r²SCAN+rVV10 run on AlGaSi2As2 (space group P63mc, No. 186) finished: shear modulus = 52 GPa, Young's modulus = 128 GPa
r²SCAN+rVV10 run on zinc-blende BeSe (space group F-43m), (110) surface finished: surface energy = 0.72 J/m2